Calculated properties

- the aqueous cleavage of the Si-N bond of SiF3-NHSiH3 (a cluster model of silicon nitride) by water, no further explicit waters, etchant at 1 mol/L, associative path: ωB97M-V/SMD//B3LYP-D4 (remark: this method missed its lab check) ΔE$_{el}$(separated reactants → reactant complex) -16.2 kJ mol⁻¹, ΔE$_{elec}$ of TS1 (Si–O formation, H transfer) vs. separated reactants 77.7 kJ mol⁻¹, E$_{el}$(adduct intermediate) − E$_{el}$(separated reactants) -68.5 kJ mol⁻¹, electronic energy of the second saddle point (Si-N breaking) relative to the separated-reactant asymptote -37.6 kJ mol⁻¹, E$_{el}$(product complex) − E$_{el}$(separated reactants) -48.4 kJ mol⁻¹
- aqueous cleavage of the Ge-Si bond of Ge(OH)-Si at a corner of a ten-atom cage cut from silicon and capped with H, as on a (111) face, with Si elsewhere (a cluster model of SiGe) by OH⁻, 3 added explicit waters, c(etchant) = 1 mol/L, along the associative path: ωB97M-V/SMD//B3LYP-D4 (remark: this method missed its lab check) ΔE$_{el}$(separated reactants → reactant complex) -56.6 kJ mol⁻¹, ΔE$_{elec}$ of TS1 (Ge-O formation) vs. separated reactants -9.8 kJ mol⁻¹, electronic energy of the first intermediate (adduct) relative to the separated reactants -15.2 kJ mol⁻¹, electronic energy ΔE of intermediate 2 (after bond scission, with a new group bound to the centre) referenced to the free reactants -0.1 kJ mol⁻¹, electronic energy ΔE of the third TS (transfer of H) measured from the isolated reactants 46.2 kJ mol⁻¹, E$_{el}$(product complex) − E$_{el}$(separated reactants) -40.5 kJ mol⁻¹